Computed values

According to DFT-PBE, WMoN2 in P-3m1 (at 16 GPa) has a relative change in volume ΔV/V0 of -3.964 %.
According to DFT-PBEsol, Pt2Ge in #194 (under 4.5 GPa) has a relative change in volume ΔV/V0 of -2.334 %.
According to DFT (r2SCAN), MgGaAlSe4 in #82 (under 2 GPa) has a relative change in volume ΔV/V0 of -4.659 %.
According to PBE+D3(BJ), Hg2NBr in #160 (under 2 GPa) has a relative change in volume ΔV/V0 of -4.275 %.
At the DFT-PBEsol level, PdIrGe in #194 (under 8 GPa) shows a relative change in volume ΔV/V0 of -3.090 %.
At the DFT-PBEsol level, In2PSb in #160 (under 2 GPa) shows a relative change in volume ΔV/V0 of -3.441 %.
At the DFT-PBEsol level, Pb5STe4 in #139 (under 1.5 GPa) shows a relative change in volume ΔV/V0 of -2.985 %.
According to DFT-PBE, BaPbSr2Hf4O12 in #139 (under 15 GPa) has a relative change in volume ΔV/V0 of -7.613 %.
At the DFT-PBEsol level, Sn5C4Ge in #160 (under 15 GPa) shows a relative change in volume ΔV/V0 of -11.60 %.
According to DFT-PBE, Pb3Ge2Si in #156 (under 1 GPa) has a relative change in volume ΔV/V0 of -2.497 %.
According to DFT-PBEsol, Ga2TeS in #123 (under 1 GPa) has a relative change in volume ΔV/V0 of -1.467 %.
According to DFT-PBE, TiWN2 in #166 (under 3 GPa) has a relative change in volume ΔV/V0 of -0.923 %.
At the DFT (r2SCAN) level, Ag3AsSe3 in R3c (at 6 GPa) shows a relative change in volume ΔV/V0 of -13.44 %.
At the DFT-PBE level, NaInGeS4 in #173 (under 4 GPa) shows a relative change in volume ΔV/V0 of -13.46 %.
According to DFT-PBEsol, Ni3Cu3Sn2 in R3m (at 10 GPa) has a relative change in volume ΔV/V0 of -5.274 %.
According to DFT (r2SCAN), Li6CSe in #187 (under 6 GPa) has a relative change in volume ΔV/V0 of -11.25 %.
According to DFT-PBEsol, TaNb4VN6 in #123 (under 2.5 GPa) has a relative change in volume ΔV/V0 of -0.745 %.
According to PBE+D3(BJ), CuBiSbCl in #156 (under 1 GPa) has a relative change in volume ΔV/V0 of -3.299 %.
According to DFT-PBE, glaserite-type K3NaCr2O8 (under 6 GPa) has a relative change in volume ΔV/V0 of -13.59 %.
According to DFT-PBEsol, Hf5MoC4 in #164 (under 2 GPa) has a relative change in volume ΔV/V0 of -1.238 %.
At the DFT-PBE level, CdInAlO4 in #160 (under 4.5 GPa) shows a relative change in volume ΔV/V0 of -2.862 %.
According to DFT-PBEsol, K2TaNbO6 in #123 (under 2 GPa) has a relative change in volume ΔV/V0 of -0.982 %.
At the r2SCAN+rVV10 level, CoPSe3 in #148 (under 2 GPa) shows a relative change in volume ΔV/V0 of -5.087 %.
According to DFT-PBEsol, CuGaOTe in #156 (under 1.5 GPa) has a relative change in volume ΔV/V0 of -2.000 %.